Formula & Space group & System & Functional & Remark & Result \\
\hline
isolated slab with 6 metal-atom layers built from bulk P21/c HfO2 in the (100) orientation & - & 2 HF(ads) per side per cell, cell area 27 Å² & PBEsol on r2SCAN+rVV10 geometries & not checked against measurements; sensitive to the arrangement of H & magnitude of the vacuum-level step across the film 0.00 eV \\
bare Mo(110) substrate & - & ordered monolayer of the thiol C6H5F9S (R-SH → RS* + ½ H2, R = 1H,1H,2H,2H-perfluorohexyl), surface density 2.38 molecules per nm², 1 in each cell & rev-vdW-DF2 & this kind of calculation missed its lab check & monolayer thickness d between the uppermost atoms of the uncoated substrate and of the molecules, neglecting H 7.6 Å \\
polar orthorhombic (Pca21) HfO2 with Gd on 12.5% of the cation sites and Nb on 12.5% of the cation sites & - & stress-free, one quasi-random Hf24Gd4Nb4O64 cell, uniform polarization reversal with oxygen crossing the cation planes, through Pbcm & DFT (r2SCAN) & the same calculation in r2SCAN+rVV10 missed its lab check; real films switch at far lower fields & homogeneous-switching coercive field from the path's steepest slope, forward 16.2 MV/cm; intrinsic switching field from the maximum slope of the energy path, backward 16.6 MV/cm \\
ordered PtCd0.5Zn0.5 & P4/mmm, tetragonal & - & DFT (r2SCAN) & not checked against measurements & percentage Zn s character of the projected density of states at the Fermi level 6 %; Zn p contribution to the projected density of states at the Fermi level 6 %; Zn d contribution to the projected density of states at the Fermi level 1 % \\
AlN & - & oxygen at the nitrogen position neighboring oxygen at the nitrogen position, lowest-energy configuration for each charge state & hybrid DFT (HSE06) & not checked against measurements & variation in defect formation energy with Fermi level at the top of the valence band, charge state -2, isotropic volume change of -1.5% 195 meV; variation in defect formation energy with Fermi level at the top of the valence band, charge state -2, isotropic volume change of +1.5% -204 meV; ΔE_form (-2% biaxial strain, (001) plane, q = -2, EF at VBM) 761 meV; ΔE_form (+2% biaxial strain, (001) plane, q = -2, EF at VBM) -861 meV; change in defect formation energy at -1% strain under uniaxial stress along [100] for charge state -2, most favorable orientation, Fermi level at the VBM 150 meV; change in defect formation energy at +1% strain under uniaxial stress along [100] for charge state -2, most favorable orientation, Fermi level at the VBM -153 meV \\
bare NiAl(110) surface & - & surface Ni atom (bonded to 6 Al and 4 Ni, and to Cl of the adsorbate; 0.2 Å below the adsorbate-free surface's top heavy atom; one of 2 alike) beside reacted SiCl4 (split into Cl3Si (on Al and Ni) and Cl (on Al and Ni)), coverage = 1.08/nm2 & r2SCAN on r2SCAN+rVV10 geometries & other products may be lower & Bader atomic charge q(Ni) in the electronic ground state -1.40 e; final-state partial charge on Ni from Bader analysis, including the charge of the core hole -0.62 e \\
loss of one H atom from adsorbed CH3CHCHC to the surface, forming CH3CCHC* and H*, on Al-terminated CuAl2(001) (θ phase) & - & - & RPBE//rev-vdW-DF2 & not checked against measurements; the surface itself rearranges & reaction energy at infinite separation of the adsorbed species 0.42 eV \\
the reaction RhF6* + H* → RhF5* + HF* on Al/Rh-terminated RhAl(110) & - & - & RPBE//rev-vdW-DF2 & the surface itself rearranges; only an estimate, as no saddle converged; the top lies below the separated reactants or products & Ea relative to separately adsorbed reactants -0.43 eV \\
amorphous InGaZnO4 of low density (4.75 g/cm³) & - & In atom (bonded to 6 O at 2.09 to 2.35 Å), defect-free, quenched sample 8 & HSE06 on r2SCAN geometries & such values missed their lab check, which had only other elements; a learned potential made the glass & ¹¹⁵In C_Q -140 MHz \\
O on N's site beside a vacancy of N in free-standing monolayer h-BN & - & - & hybrid DFT (HSE06) & the conduction band edge is a weakly bound state; a charge is only barely stable; such values missed their lab check & (2+/1+) level's depth below the conduction band minimum 5.62 eV \\
α-Al2O3 & R-3c, rhombohedral & gold at the aluminum position, lowest-energy configuration for each charge state & hybrid DFT (HSE06) & not checked against measurements & defect relaxation volume for q = 0 10.9 Å^3 \\
the reaction Ta(N(CH3)2)5(NH3)* → Ta(N(CH3)2)5* + NH3* on N-terminated ε-TaN(10-11) & - & - & rev-vdW-DF2 & this method missed its lab check & ETS − EIS, with the adsorbed reactant as initial state 0.06 eV \\
rutile TiO2 with 1 Al for Ti and 1 Ta for Ti in 8 formula units & - & lowest arrangement found, (110) film clamped to the lattice of RuO2, space group Cm & r2SCAN+rVV10 & not checked against measurements; for one orientation of the dopants & strain energy relative to the unstrained cell 86.4 meV per formula unit; avg. in-plane stress (tensile +, compressive −) 6.3 GPa; film in-plane strain set through the basal cell parameter (positive in tension) -2.50 %; c-parameter misfit strain imposed on the film plane (+ tensile, − compressive) 5.04 % \\
individual K atom on free-standing graphene with a pore-6 defect (six atoms of one ring removed), its 6 edge atoms each decorated with a single H & - & - & r2SCAN+rVV10 & this method missed its lab check & maximum binding energy over all sites, relative to the free atom (positive = bound) 1.39 eV; ETS − E_free atom for penetration through the sheet 0.50 eV; energy change on moving one K atom from the bulk to its most stable site -0.47 eV; energy change on moving one K atom from the bulk to the transition state for crossing the sheet 1.42 eV; most favourable site energy, adatom on the perfect sheet taken as zero 0.07 eV; transition-state energy for passing through the sheet, relative to an adatom on the pristine sheet 1.96 eV \\
monoclinic Ga2O3 & - & calcium at the gallium position, charge -1, on the Ga site with 6 O at 1.94 to 2.07 Å, atom: Ga with 6 O at 1.89 to 2.07 Å, 3.1 Å from the defect & r2SCAN ΔSCF & such values missed their lab check, which had only other elements & gallium 2p core-electron binding energy minus its value at the same site in the defect-free lattice -0.51 eV; Ga 2p core-level binding energy shift relative to the average over Ga sites in the perfect crystal -0.55 eV; Ga 2p BE shift due to initial-state effects, relative to the same lattice site in the pristine bulk -0.50 eV; final-state contribution to the Ga 2p core-level shift relative to the same site in the perfect crystal -0.01 eV \\
the fcc Ir(111) / 6.9 C atoms per nm² / fcc Ir(111) junction & - & listed from the bottom up, close-packed rows parallel, the two leads aligned & DFT-PBEsol & the same calculation in r2SCAN missed its lab check; an idealized interface & work of separation at the weakest cut 3.88 J/m^2 \\
polar orthorhombic (Pca21) ZrO2 with Al on 6.25% of the cation sites and compensating vacancies on 1.56% of the O sites & - & clamped to the polar phase's (111) plane at +2% biaxial strain, in its own lowest orientation, one quasi-random Zr30Al2O63 cell & r2SCAN+rVV10 & the best-oriented polar phase is strongly distorted & volume per cation 34.20 Å^3; mean in-plane stress (tensile positive) 4.1 GPa \\
C & Fd-3m & Co on C's site, charge +1 & DFT-PBEsol & from a small supercell, whose images affect the defect strongly & onsite force constant Φii of the cobalt atom along any direction 38.8 eV/Å² \\
hydroxylated monoclinic ZrO2(-111) with 4.5 bridging OH nm⁻² & - & reaction Hf(NO3)4 → Hf(NO3)3* + NO3*, supercell area of 1.33 nm² & rev-vdW-DF2//r2SCAN+rVV10 & not checked against measurements & reaction energy with the products still adsorbed and the surface annealed, referenced to the separated reactants -2.88 eV \\
the reaction CH2C(CH)CH2* + O* → CH2C(C)CH2* + OH* on Ru(10-11) & - & - & harmonic transition-state theory on RPBE//rev-vdW-DF2 & - & 200 °C forward rate constant per site at unit coverages, log10(k/s⁻¹) 2.5; 300 °C forward rate constant per site at unit coverages, log10(k/s⁻¹) 4.4; 400 °C forward rate constant per site at unit coverages, log10(k/s⁻¹) 5.7; log10 of the site-normalized backward rate constant in s⁻¹ at unit coverages, 300 °C 4.2 \\
SiHCl2 on Si-terminated Mo5Si3(110) & - & - & rev-vdW-DF2 & - & net Bader charge of the adsorbate -0.35 e; adsorption-induced work function change at a coverage of one adsorbate per 1.01 nm² 0.37 eV; ω_max of the adsorbate (harmonic) 1525 cm⁻¹ \\
amorphous In-Ga-Zn oxide (In:Ga:Zn = 3:1:1) & - & Zn atom (neighbours O at 1.88, 1.93 and 2.00 Å; nearest metal In at 3.00 Å; 2.36 Å from the defect) at an O vacancy (charge +2; the missing O was bonded to 2 In and 2 Zn; nearest metals In at 2.2 Å, In at 2.3 Å, Zn at 2.4 Å, Zn at 2.8 Å and Zn at 3.0 Å) & DFT (r2SCAN) & such values missed their lab check; a learned potential made the glass & ⁶⁷Zn quadrupolar coupling constant C_Q 47.2 MHz; asymmetry ηQ of the quadrupole coupling tensor 0.65 \\
(111) intrinsic stacking fault in a random fcc Cu0.917Ag0.083 alloy & - & unsegregated & PBEsol on r2SCAN geometries & the same calculation in r2SCAN missed its lab check & SFE 44.9 mJ/m² \\
Si adatom on the mixed Ca/Si-terminated CaSi(001) surface (CrB structure) & - & non-reconstructed surface & RPBE + transition-state theory with r2SCAN vibrations & the same calculation in r2SCAN missed its lab check on pure metals' adatoms; this ideal face wouldn't be stable in equilibrium & log10 D_defect (cm²/s) at 300 °C, ∥ [100] -13.5 \\